Computed values

Q: What does DFT-r2SCAN give for W7Mo (R-3m)?
A: The pressure derivative of the highest mode frequency is 1.6 cm-1/GPa, the Grüneisen constant of the highest-frequency vibration is 2.00, the min. Grüneisen γ (modes ≥ 50 cm-1) is 0.9 and the volumetric elastic modulus is 316 GPa.

Task: estimate the DFT-r2SCAN result for orthorhombic Na<sub>2</sub>PtSe<sub>2</sub> (sodium platinum selenide) (Cmc2<sub>1</sub>).
Answer: pressure derivative of the highest mode frequency 8.6 cm-1/GPa, Grüneisen constant of the highest-frequency vibration 1.32, min. Grüneisen γ (modes ≥ 50 cm-1) 0.62 and volumetric elastic modulus 35 GPa

Q: What does DFT-r2SCAN give for orthorhombic RbPdAlF<sub>6</sub> (rubidium palladium aluminum fluoride) (Pnma)?
A: The pressure derivative of the highest mode frequency is 4.0 cm-1/GPa, the Grüneisen constant of the highest-frequency vibration is 0.23, the min. Grüneisen γ (modes ≥ 50 cm-1) is -0.2 and the volumetric elastic modulus is 39 GPa.

Q: What does r2SCAN+U give for orthorhombic Ag<sub>2</sub>CoScF<sub>7</sub> (silver cobalt scandium fluoride) (Imma)?
A: The pressure derivative of the highest mode frequency is 7.3 cm-1/GPa, the Grüneisen constant of the highest-frequency vibration is 0.98, the min. Grüneisen γ (modes ≥ 50 cm-1) is -2.0 and the volumetric elastic modulus is 74 GPa.